trigonal ZnP2 in P-3m1 / MS2 / density of states within about 0.2 eV of the Fermi energy 0.272 states/eV per atom / ⟨vF⟩ 9.540 10⁵ m/s
tetragonal GdCuMnGe2 in I-4m2, (100) biaxial strain, ε = -3.6% / HISS / density of states within about 0.2 eV of the Fermi energy 0.267 states/eV per atom / spin polarisation in the vicinity of the Fermi level -49.11 % / maximum spin magnetic moment on a single atom 7.148 Bohr magnetons / E_strained − E_unstrained 31.53 meV/atom / direction-averaged in-plane stress σip (positive for tension) -8.253 GPa
V3WAl2C2 in P3m1 / r²SCAN (remark: doubtful: the k-mesh, or the interpolation on it, may be too coarse) / λ 0.325
tetragonal SrGaN in P4/nmm / r²SCAN (remark: without LO-TO splitting) / ω_max(Γ) 702 1/cm
monoclinic BaSiP2O8 in C2/m, -3% strain along [010], no Poisson relaxation / PBEsol / E_strained − E_unstrained 10.81 meV/atom / uniaxial normal stress (compression negative) -9.539 GPa
orthorhombic HfGeO4 in Pmn21 / DSH / computed band gap 4.62 eV
tetragonal LaRu2In2B in P4/mmm / r²SCAN / resistivity ρ at 300 K 36.5 micro-ohm cm
tetragonal Ta5V in P4/mmm, +3% strain along [110], no Poisson relaxation / PBEsol (remark: without LO-TO splitting) / ω_max(Γ) 201 1/cm
monoclinic Sr2Ca4TeSe5 in C2 / r²SCAN (remark: doubtful) / average electron effective mass 0.39 m₀
Hf2TiSe3S3 in P1, at 1.5 GPa / HSE06+D3(BJ) / computed band gap 0.54 eV
triclinic Ag2InAlSeS3 in P1 / PBEsol (remark: doubtful) / average ε∞ 7.473 / mean long-wavelength refractive index 2.734
Mg3ZnO4 in C2/m / TM / computed band gap 3.31 eV
hexagonal Li5Pt in P-62m / MACE-MPA-0 (machine-learned potential) / second-order elastic constant C44 11.53 GPa / ν (Hill average) 0.328 / longitudinal wave speed cL in a polycrystal 3.210 km s⁻¹ / transverse sound velocity vt of the polycrystalline aggregate 1.623 km s⁻¹ / θD from elastic constants 216.8 K
orthorhombic FeCoNiPt in Pmmm / PBEsol / density of states within about 0.4 eV of the Fermi energy 0.855 states/eV per atom / spin polarisation in the vicinity of the Fermi level -34.02 % / maximum zone-centre phonon frequency ω_max of the modelled cell 285.7 1/cm / maximum spin magnetic moment on a single atom 2.894 Bohr magnetons / FeCoNi2–FeCoPt2 mixing energy (P4/mmm endmembers as reference) -20.36 meV/atom
TaMo5 in Cmmm / WC / density of states within about 0.2 eV of the Fermi energy 0.523 states/eV per atom
trigonal ordered Cd0.5Zn0.5Te in P3m1 / bond-order (force field) / energy per atom referenced to the R3m structure 0.49 meV/atom